Q: What does DFT (r2SCAN) give for cubic TaFeRuGa (space group F-43m)?
A: The directionally averaged high-frequency permittivity is 31.73.

Task: estimate the DFT (r2SCAN) result for Ca2GeO4 (space group Fddd).
Answer: static dielectric constant κ 8.7

Task: estimate the r²SCAN+rVV10 result for Zn3BeTe4 (space group I-42m).
Answer: Zn-projected mean phonon frequency 143 1/cm, Be-projected mean phonon frequency 417 1/cm and Te-projected mean phonon frequency 118 1/cm

Q: What does HSE06 + spin-orbit coupling give for orthorhombic Sb3AsS6 (space group Pmc2_1)?
A: The σ_a/τ (undoped, 900 K) is 0.0034 ×10¹⁸ per Ω m s, the intrinsic b-axis conductivity per unit relaxation time (σ_b/τ) at T = 900 K is 0.00058 ×10¹⁸ per Ω m s and the intrinsic electrical conductivity in the c direction divided by the relaxation time at 900 K is 0.00039 ×10¹⁸ per Ω m s.